Simulation summary

GFN1-xTB (tight binding) run on Sn6Ge5Si (space group P3m1), -1.6% biaxial strain in the (0001) plane finished: energy relative to the unstrained cell = 3.713 meV/atom, mean in-plane stress, positive in tension = -1.291 GPa
DFT-PBEsol run on Mg2Ir2Ga3 (space group C2/m) finished: formation energy = -0.45 eV per atom